First-principles data

MACE-MPA-0 (machine-learned potential) gives hexagonal InIr$_{2}$Y (P6$_{3}$/mmc) an average volume per atom of 20.0 A^3/atom. r²SCAN+D3(BJ) predicts that monoclinic HfSSe (C2/m) (pressurized to 6 GPa) has a theoretical band gap of 0.41 eV. r²SCAN-L predicts that cubic CoCa$_{3}$O (Pm$\bar{3}$m) has a density of states within about 0.2 eV of the Fermi energy of 0.509 states/eV per atom, a spin polarization near the Fermi level of -1.48 % and a maximum site-projected spin moment of 1.706 μB. hybrid DFT (HSE06) gives monoclinic CrMg$_{2}$N$_{3}$ (C2/c) a maximum site-projected spin moment of 1.030 μB.